DFT results

With MACE-MPA-0 (machine-learned potential), we obtain for trigonal In3Pd2 in P-3m1, no. 164 (+2.4% uniaxial strain along [0001], other dimensions held) a minimum optical phonon frequency ω_min at the Γ point (imaginary modes negative) of 76.17 cm^-1.